r2SCAN+D3(BJ) gives LuYLaF3Br6 in Cm, no. 8 an average distance between Lu and its 2 nearest neighbours of 2.120 angstrom and an average distance between La and its 2 nearest neighbours of 2.297 angstrom.